DFT results

AgO8W3 [C2/m] was studied in DFT-PBEsol, where its mean atomic volume equals 26.0 Å^3/atom.
Ti3Pt3Ge2Si [Imm2] was studied in DFT-r2SCAN, where its unit cell dimension a equals 4.186 angstrom, its b-axis lattice constant equals 12.57 angstrom, its length of lattice vector c equals 5.924 angstrom, its ρ_calc equals 9.614 g/cm^3 and its average nearest-neighbor distance ⟨d_NN⟩ equals 2.539 angstrom.
Zr2Ti4TaMoGe4 [I4mm] was studied in AM05 (remark: doubtful: it includes the strain energy of another functional's geometry), where its E_form equals -0.59 eV atom⁻¹.
Within MACE-MPA-0 (machine-learned potential), Ag3Cu [Pmmn] (remark: without LO-TO splitting) is found to have a highest Γ-point phonon frequency of 163 1/cm.
Within rev-vdW-DF2, Mn2Fe5Pd [P4mm] (remark: doubtful: it includes the strain energy of another functional's geometry) is found to have an E_form of 0.07 eV atom⁻¹.
Within PET-OMat-S (machine-learned potential), Ir2O8TiW [Cmm2] is found to have a mean atomic volume of 11.3 Å^3/atom.
Within DFT-HSE06, Ru3V [P63/mmc] (+5.4% shear strain between [0001] and [11-20]) is found to have an electronic DOS in a window of about ±0.2 eV centered on the Fermi energy of 0.953 states/eV per atom.
C4H3N3 [Pc] (+4.5% uniaxial strain along [001]) was studied in r2SCAN+D3(BJ)-ATM (remark: doubtful), where its CBM effective mass equals 3.40 m0.
InSr2 [P-62m] was studied in DFT-r2SCAN, where its incompressibility equals 23 GPa.
V2AlC MAX phase [P63/mmc] (+2.25% biaxial strain in the (10-10) plane) was studied in DFT-r2SCAN, where its length of lattice vector c equals 13.41 angstrom, its ρ_calc equals 4.788 g/cm^3, its average nearest-neighbor distance ⟨d_NN⟩ equals 2.200 angstrom, its d_min(V–first shell) equals 2.008 angstrom, its longest center-to-vertex distance in the V coordination polyhedron equals 2.034 angstrom and its ε_⊥ (normal to the (10-10) plane) equals -1.240 %. When unstrained V2AlC (211 MAX phase, P63/mmc) is measured, a = 2.914, c = 13.19 Å and the density is 4.82 g/cm³ (theoretical density from lattice parameters).
Hf5Au3 [P4/mmm] was studied in DFT-HSE06 (remark: without LO-TO splitting), where its highest Γ-point phonon frequency equals 162 1/cm.
NbCo2NiSi5 [P3m1] was studied in MACE-MPA-0 (machine-learned potential), where its incompressibility equals 175 GPa.
AgSe2Tm [P-421m] was studied in HSE12, where its magnetic moment per atom equals 0.50 Bohr magnetons per atom.
MnFe2Pb3 [Cmmm] was studied in DFT-HSE06, where its magnetic moment per atom equals 1.59 Bohr magnetons per atom.
Within DFT-r2SCAN, NiTi7 [I4/mmm] is found to have an electronic DOS in a window of about ±0.2 eV centered on the Fermi energy of 1.411 states/eV per atom.
CH3GeNO [Pnma] was studied in rVV10, where its CBM effective mass equals 1.11 m0.